DFT results

* Sr₆AuN in C2/m, no. 12, neutral N-site vacancy, pure-element reservoirs, 32-atom supercell: r²SCAN defect formation energy 1.7 eV
* HfTiNi₂Cu₂Ga₂ in P4̄m2, no. 115, neutral Ga antisite on the Ti site, pure-element reservoirs, 32-atom supercell: SG4 (remark: doubtful: it includes the strain energy of another functional's geometry) defect formation energy 1.3 eV
* fluorite plutonium(IV) oxide, neutral interstitial Li atom, O-rich environment, 24 atoms per supercell: HSE (remark: doubtful: it includes the strain energy of another functional's geometry) defect formation energy -4.4 eV
* InGaAl2N4 in I-42m, neutral Ga vacancy, 32-atom cell, from the pure elements: GGA-PBEsol defect formation energy 7.5 eV